DFT results

r²SCAN+rVV10 on rev-vdW-DF2 geometries run on bare α-Al2O3(1-102), ordered monolayer of the amine C10H6F17N (R-NH2 → RNH2*, R = 1H,1H,2H,2H-perfluorodecyl), 2.05 molecules per nm², 1 per cell (remark: not checked against measurements) finished: monolayer formation energy per molecule from the uncoated substrate and the vapor (negative values favorable) = -2.84 eV
transition-state theory on HSE06-D3(BJ)//r²SCAN+rVV10 with a ωB97M-V cluster correction run on Si(111), with one Cl on each top Si atom, etch step (*Si)3SiCl + H2O(g) → (*Si)3Si(OH) + HCl(g) (H2O replacing Cl), 1.15 nm² cell (remark: r2SCAN+rVV10 missed its lab check on barriers) finished: decadic logarithm of the barrier-crossing frequency per vacant site in s⁻¹ from the gas at 1 Torr and 25 °C = -16.7, decadic logarithm of the barrier-crossing frequency per vacant site in s⁻¹ from the gas at 1 Torr and 250 °C = -8.9, decadic logarithm of the barrier-crossing frequency per vacant site in s⁻¹ from the gas at 1 Torr and 600 °C = -4.7
LAK on r²SCAN geometries run on In-Ga-O in the amorphous phase (In:Ga at. ratio 3:1), O atom (bonded to 3 In and 1 Ga at 1.87 to 2.46 Å), defect-free, quenched sample 7 (remark: such values missed their lab check; a learned potential made the glass; the sign means little, as η is near 1) finished: nuclear quadrupole coupling constant C_Q of ¹⁷O = -2.46 MHz
ωB97M-V/C-PCM//B3LYP-D4 run on Si-O bond breaking by H₂O₂(aq), without O-O scission, in SiO₂ modeled as a SiF₃-OSiH₃ cluster, 3 further explicit waters, etchant at 1 mol/L, associative path (remark: this method missed its lab check; the change with temperature is unreliable) finished: log₁₀(k_TST/s⁻¹) per bond (80 °C, [etchant] = 1 M) = 1.5
HSE06 ΔSCF on r²SCAN+rVV10 geometries run on bare (010)-oriented β-Ga₂O₃ surface, C atom (in C4H12NSi; bonded to 3 H and Si; one of 2 alike) of reacted SiMe2(NMe2)2 (split into C4H12NSi (on Ga and O) and C2H6N (on Ga)), coverage 0.73 per nm² (remark: not checked against measurements; the surface is metastable, as it has a lower form; other products may be lower) finished: C 1s core-level binding energy minus that of C bonded to 3 H and one Si in SiMe2(NMe2)2(g) = 0.90 eV
r²SCAN molecular dynamics run on HF-modified (5.5 nm⁻²) reconstructed a-SiO₂ surface with free OH, recoil ejection of SiF2 from the surface, kick along the outward normal to the group SiF2 as a whole, which has 2 Si-O bonds to the surface and whose Si lies 2.10 Å below the highest atom, 1.45 nm² cell at 0 K, one trajectory after a recoil of 19.89 eV (remark: a learned potential made the glass) finished: potential energy change ΔV at 7.09 fs along the trajectory = 2.16 eV, potential energy change ΔV at 14.27 fs along the trajectory = 4.62 eV, potential energy change ΔV at 22.92 fs along the trajectory = 7.06 eV, potential energy change ΔV at 32.37 fs along the trajectory = 9.04 eV, potential energy change ΔV at 44.34 fs along the trajectory = 10.45 eV, potential energy change ΔV at 57.84 fs along the trajectory = 10.83 eV
r²SCAN+rVV10//rev-vdW-DF2 run on reaction HI* → H* + I* on Al-terminated θ-CuAl2(001) precovered with 6.8 I per nm², 1.46 nm² cell (remark: not checked against measurements; the surface itself rearranges) finished: reaction energy at infinite separation of the adsorbed species = -0.35 eV
PBEsol on HSE06 geometries run on C in Fd-3m, S on C's site next to S on C's site, charge +1, spin 1/2, about C2h symmetry, nucleus: C with 4 C at 1.52 to 1.56 Å, 2.91 Å from the atom with the most spin, mean of 4 alike finished: A_iso(¹³C) = 13.9 MHz, dipolar part of the ¹³C hyperfine interaction, (A∥ − A_iso)/2 = 0.49 MHz, Voronoi atomic spin population ρ = 0.004 electrons
DFT (PBEsol) run on Zn diffusion in bulk hcp Ru (remark: the same calculation in r2SCAN missed its lab check) finished: E(substitutional Zn) − E(most stable Zn state there) = 0.00 eV, relative energy of the substitutional Zn–vacancy pair on Ru sites, referenced to the most stable Zn state there = 2.76 eV
HSE06 hybrid DFT run on Zn2SnO4 in P4122, Pd on Sn's site finished: zero-phonon line for hole capture in charge state -1 = 2.94 eV, d_FC (hole capture, initial charge state -1) = 1.22 eV, ⟨ħω⟩ (h⁺ capture, initial q = -1) = 53 meV, lower-bound Huang-Rhys factor for capture of a hole by the defect with charge -1 = 23.0, classical activation energy for non-radiative capture of a hole by the defect with charge -1 = 0.60 eV, vertical emission energy for radiative hole capture by the -1 state = 1.71 eV
r²SCAN+rVV10//rev-vdW-DF2 run on the reaction Al(acac)* → Al* + acac* on Al/Ru-terminated RuAl(110), acac: acetylacetonate (remark: this method puts whole depositions too far uphill; the slab's lower magnetic state isn't used) finished: reaction energy at infinite separation of the adsorbed species = 0.45 eV
TASK on r²SCAN+rVV10 geometries run on shorted capacitor of polar (Pca21) Hf0.5Zr0.5O2 (001) on Ti-ended TiN(111) and under Mo(110), 8 cation planes thick, ordered alloy, rock-salt TiN and bcc Mo strained to fit the film, abrupt single-domain model, polarization counted from cubic fluorite (remark: not checked against measurements) finished: difference in electron barrier height averaged over both contacts (upward minus downward polarisation) = 0.45 eV